Computed values

At the BLYP level, a neutral In-on-Ag antisite defect (In_Ag) (site 3 of 4) in tetragonal Ag9ZnIn2 (space group P4/mmm, no. 123) (24-atom simulation cell, with respect to the elemental phases) (remark: doubtful: it includes the strain energy of another functional's geometry) shows an E_form of 0.88 eV. At the r2SCAN meta-GGA level, tetragonal Ca2MnPd9 (space group P4/mmm, no. 123) shows a unit-cell edge length a of 4.039 Å and a c of 12.02 Å. At the HSEsol level, tetragonal Ta5Mo2 (space group I4/mmm, no. 139) shows an electronic density of states near the Fermi level (within about 0.2 eV) of 0.867 states/eV per atom. At the vdW-DF3-opt1 level, the (100) tetragonal CaRu4Ge6 surface (space group I-42m, no. 121) (slab thickness = 9.7 Å) (remark: doubtful: it includes the strain energy of another functional's geometry) shows an E_surf of 2.00 J/m². At the DFT (PBEsol) level, a neutral Ni vacancy (Vac_Ni) in tetragonal VNi (space group P4/nmm, no. 129) (32-site supercell) shows an electronic density of states near the Fermi level (within about 0.4 eV) of 0.972 states/eV per atom. According to r2SCAN meta-GGA, Be substituting for Ga in Ga2S2Te (space group I41md) (1 in 16) has a total spin moment per cell of 1 μB and a maximum atom-resolved spin moment of 0.376 μB. According to DFT (PBEsol), the (001) tetragonal Mg4In4Sn surface (space group I4/mmm, no. 139) (slab thickness = 4.4 Å) has a calculated bandgap of 0.00 eV. At the DFT (PBEsol) level, the (001) orthorhombic TaNiGe surface (space group Pnma, no. 62) (slab thickness = 3.6 Å) shows an electronic density of states near the Fermi level (within about 0.2 eV) of 0.857 states/eV per atom.